thortveitite-type indium germanate [C2/m, monoclinic], Mn incorporated on the Ge sublattice (Mn_Ge), site fraction 1/6 | r²SCAN | net spin moment of the cell 3 μB | largest spin moment on one atom 2.427 μB